At the ωB97M-V/SMD//B3LYP-D4 level, the aqueous cleavage of the Si-N bond of Si(NH2)2(OH)-NHSiH3 (a cluster model of silicon nitride) by HF with HCl (3 further explicit waters, etchant at 1 mol/L, its parts already together, an alternative to the lowest path found, associative path) (remark: this method missed its lab check; the vibrations don't confirm a saddle; ωB97M-V's Si-N barriers are far below those from measured etch rates) shows a Gibbs energy barrier at 25 °C (largest rise from the reactants or any minimum reached first) of 46.6 kJ/mol. According to ωB97X-D3(BJ), gaseous Y(NH2)⁺ (doublet, cation of: amidoyttrium) has a zero-point energy of 0.640 eV. According to ωB97M-V//r2SCAN+rVV10, the reaction N-H* + Si2H6 → N-SiH2(SiH3)* + H2 on amorphous Si2N2O with 1.7 NH2, 3.4 OH and 3.4 NH per nm² (1.18 nm² cell) (remark: r2SCAN+rVV10 missed its lab check on barriers; its edge-sharing tetrahedra may be unusually reactive; one patch of a glass that a learned potential made; the slab has a lower form) has an activation barrier (from the adsorbed state) of 1.70 eV and a transition-state energy (relative to the separated reactants) of 1.15 eV. According to r2SCAN + SOC + Boltzmann transport with a constant relaxation time, Y$_2$Zn$_{17}$ intermetallic [R$\bar{3}$m] (r2SCAN lattice parameters and atomic positions) (remark: the same calculation in r2SCAN missed its lab check on Hall coefficients for a constant mean free path; the mean Hall coefficient's sign depends on the scattering that is assumed; may not be converged) has an ordinary weak-field Hall coefficient at 295 K (negative if electron-like) (field along a) of -1.37 ×10⁻¹⁰ m³/C, an ordinary weak-field Hall coefficient at 295 K (negative if electron-like) (field along c) of 0.815 ×10⁻¹⁰ m³/C and an ordinary weak-field Hall coefficient at 295 K (negative if electron-like) (averaged over directions) of -0.639 ×10⁻¹⁰ m³/C. At the ωB97M-V//r2SCAN+rVV10 level, CH$_4$ adsorbed on a free-standing hexagonal BN monolayer (molecular adsorbate, areal density 0.74 nm⁻²) (remark: not checked against measurements) shows an adsorption energy (negative if bound) of -0.15 eV. According to DFT-PBEsol, migration of the indium interstitial in corundum (Al$_2$O$_3$) (path: the lowest for long-range travel along one line, charge +1) (remark: not checked against measurements) has a migration barrier of 1.65 eV. According to DD-RSH-CAM, interstitial molybdenum in ordered In$_{0.75}$Al$_{0.25}$As [P$\bar{4}$3m] (ordered alloy) (remark: a lower state may be missing; spin-orbit coupling matters here, and is left out; less sure for a partly filled d or f shell; a charge may not be stable; this method missed its lab check) has a transition level above valence band (+3/+2) of 0.24 eV, a transition level below conduction band (+3/+2) of 0.91 eV, a transition level above valence band (+2/+1) of 0.37 eV and a transition level below conduction band (+2/+1) of 0.79 eV. According to optB86b-vdW, a van der Waals heterostructure of monolayer ZrS$_2$ on polar monolayer Ga$_2$Se$_3$ (α-In$_2$Se$_3$ structure) (commensurate 1×1 on 1×1 cell with the polar layer strained, on reversal of that layer's dipole to point toward ZrS$_2$ instead of away) (remark: not checked against measurements; rough, as the gap is nearly or fully closed) has a change in energy of -1.19 meV/Å², a change in the valence band offset (ZrS2's edge minus the polar layer's) of -0.415 eV, a change in the conduction band offset (ZrS2's edge minus the polar layer's) of -0.414 eV and a change in the mean electrostatic potential at ZrS2's atoms relative to the polar layer's of 0.441 V. At the ωB97M-V/SMD//B3LYP-D4 level, Si nitride Si-N bond cleavage by NH$_2$O⁻ (SiF$_3$-N(SiH$_3$)$_2$ cluster, aqueous phase) (extra explicit waters: 3, etchant: 1 M, mechanism: associative) (remark: this method missed its lab check; rough, as its top isn't a saddle; ωB97M-V's Si-N barriers are far below those from measured etch rates) shows a Gibbs energy barrier at 25 °C (largest rise from the reactants or any minimum reached first) of 273.7 kJ/mol and a log10 of the Eyring rate per bond in s⁻¹ (25 °C, 1 mol/L of etchant) of -35.2. At the r2SCAN+rVV10//rev-vdW-DF2 level, crystalline Ru(C$_5$H$_5$)$_2$ (orthorhombic molecular crystal, Pnma (No. 62), Z = 4) (remark: the same calculation in rev-vdW-DF2 missed its lab check on differences between like compounds; melting and decomposition are ignored) shows a log10 of the vapor pressure in Pa (25 °C) of -1.4, a log10 of the vapor pressure in Pa (75 °C) of 0.9, a log10 of the vapor pressure in Pa (125 °C) of 2.5 and a sublimation temperature at a vapor pressure of 1 Torr of 385 K. According to DFT-PBEsol, Zr$_2$Ni$_2$Sn intermetallic [P4/mbm] (r2SCAN lattice parameters and atomic positions) has a product ρλ of resistivity and mean free path (constant mean free path, along a) of 30.8 ×10⁻¹⁶ Ω m², a product ρλ of resistivity and mean free path (constant mean free path, along c) of 8.28 ×10⁻¹⁶ Ω m² and a product ρλ of resistivity and mean free path (constant mean free path, from the conductivity's mean over directions) of 16.2 ×10⁻¹⁶ Ω m². According to PBEsol ΔSCF on HSE06 geometries, an O atom (bonded to 3 Hf at 2.08 to 2.15 Å; 4.7 Å into the amorphous HfO2 from the interface) in a stack of GaAs(110) with an overlayer of HfO$_2$ (remark: atoms' shifts narrowly missed their lab check; one small model of the interface) has a core-level O 1s binding-energy shift (relative to the mean line inside the amorphous HfO2) of -0.02 eV, an initial-state part of the O 1s shift (relative to the mean line inside the amorphous HfO2) of 0.05 eV and a final-state (screening) part of the O 1s shift (relative to the mean line inside the amorphous HfO2) of -0.07 eV. According to harmonic transition-state theory on rev-vdW-DF2, Al(C$_2$H$_5$)$_2$I(a) → Al(C$_2$H$_5$)I(a) + C$_2$H$_5$(a), Al$_3$Sc(111), Al/Sc termination (remark: this method missed its lab check on barriers; an adsorbate has partly split) has a log10 of the forward rate constant in s⁻¹ (200 °C) of 5.0, a log10 of the forward rate constant in s⁻¹ (300 °C) of 6.2 and a log10 of the forward rate constant in s⁻¹ (400 °C) of 7.1. According to DFT (r2SCAN), antipolar orthorhombic (Pbca) HfO$_2$ doped with 3.12 cat.% Be, charge-compensated by oxygen vacancies on 1.56% of the O sites (σ = 0, single SQS configuration, Hf$_{31}$BeO$_{63}$) (remark: not checked against measurements) has a shortest edge of the pseudocubic cell of 5.022 Å, a middle edge of the pseudocubic cell of 5.049 Å and a longest edge of the pseudocubic cell of 5.225 Å. According to ωB97M-V without VV10//ωB97X-D3(BJ), gaseous Si(NMe2)3 (name: tris(dimethylamido)silicon) has a dipole moment of 0.96 D. At the DFT (r2SCAN) level, arsenic replacing oxygen in bixbyite In$_2$O$_3$ (defect charge of +1) (remark: such values missed their lab check) shows an initial-state O 1s binding-energy shift from the perfect crystal (one atom 3.5 Å from the defect's centre, the higher in value of 2 sorts there) of 0.57 eV and an initial-state O 1s binding-energy shift from the perfect crystal (one atom 3.9 Å from the defect's centre) of 0.82 eV. According to B2GP-PLYP-D3(BJ)//ωB97X-D3(BJ), the gas-phase dissociation PH2(OMe) → PH2 + OCH3 (remark: not checked against measurements) has a bond dissociation energy at 0 K of 3.33 eV. At the optB88-vdW//PBE0-D3(BJ) level, the gas-phase reaction HCOOH → CO2 + H2 (remark: the same calculation in ωB97M-V missed its lab check on main-group barriers) shows an activation enthalpy at 298 K (one step) of 254.3 kJ/mol. According to RPBE//rev-vdW-DF2, the reaction [Al(N(CH3)2)3]2(g) + Cu(P(CH3)3)Cp(g) → CuAl(s) + AlCp(g) + P(CH3)3(g) + 6 CH3NCH2(g) + 3 H2(g) (remark: this method missed its lab check, putting depositions too far uphill) has an electronic reaction energy of 7.79 eV, a reaction free energy with each gas at 1 bar (200 °C) of -0.03 eV, a reaction free energy with each gas at 1 bar (300 °C) of -1.41 eV and a reaction free energy with each gas at 1 bar (400 °C) of -2.78 eV. At the r2SCAN on r2SCAN+rVV10 geometries level, an O atom (bonded to S, and to Rh of the surface) of intact adsorbed SO2 on bare Rh(111) (coverage 1.01 per nm²) shows a Bader charge of O (ground state) of -1.15 e, a Bader charge of O (with the core hole, counting its charge) of -0.76 e and an adsorbate's gain of Bader electrons with the core hole (which overstates the charge transfer) of 0.78. According to PBEsol + Kubo-Greenwood, tungsten atoms randomly occupying aluminum lattice sites in Al$_5$W intermetallic [P6$_3$22] (8% of Al sites, equivalent to 6.2 per 100 total lattice sites, no thermal vibrations, isotropic average) (remark: not checked against measurements) has a residual resistivity of 238 μΩ cm and a residual resistivity per defect concentration of 38 μΩ cm per % of sites. According to PBE0-D3(BJ)//ωB97X-D3(BJ), the gas-phase ion-pair formation e⁻ + InMe2(CH2SiMe3) → InMe2⁺ + CH2SiMe3⁻ + e⁻ (remark: not checked against measurements) has a thermochemical threshold energy at 0 K of 7.75 eV. At the LDA on rescaled PBEsol geometries level, the surface step with line direction [1$\bar{1}$1] on the (110) plane of Ta [Im$\bar{3}$m] (vicinal model: unreconstructed (3 2 $\bar{1}$), single-height steps, terrace width = 6.7 Å) (remark: the same calculation in r2SCAN+rVV10 missed its lab check) shows a step formation energy per period of 538 meV and a step formation energy per length of 190.7 meV/Å. According to DFT (r2SCAN), interstitial palladium in alpha-Si$_3$N$_4$ has a distance from the Pd atom to its nearest neighbour, N (charge +1) of 2.23 Å, a distance from the Pd atom to its nearest neighbour, N (charge 0) of 2.31 Å, a distance from the Pd atom to its nearest neighbour, Si (charge -2) of 2.35 Å and a distance from the Pd atom to its nearest neighbour, Si (charge -4) of 2.34 Å.